Simulation summary

InAlTeO6 (space group P-31c)
functional: r2SCAN+rVV10
shear modulus G: 96 GPa
elastic modulus: 245 GPa

ordered Na0.5Li0.5ScTe2 (space group Cccm, No. 66)
functional: r2SCAN+rVV10
shear modulus G: 27 GPa
elastic modulus: 66 GPa

TlCl3 (space group R-3c)
functional: r2SCAN+rVV10
shear modulus G: 14 GPa
elastic modulus: 36 GPa

LuTi5Pt5AuGe6 (space group R3m)
functional: DFT (r2SCAN)
shear modulus G: 60 GPa
elastic modulus: 158 GPa

Zr3Re5Co (space group R-3, No. 148)
functional: DFT (r2SCAN)
shear modulus G: 65 GPa
elastic modulus: 178 GPa

Cs2Co3Sb3 (space group P63/mcm)
functional: r2SCAN+rVV10
shear modulus G: 17 GPa
elastic modulus: 45 GPa

Ta2FeNiGe2 (space group I-42d)
functional: DFT (r2SCAN)
shear modulus G: 108 GPa
elastic modulus: 274 GPa

Sc6Al4N3 (space group Cmcm)
functional: DFT (r2SCAN)
shear modulus G: 84 GPa
elastic modulus: 204 GPa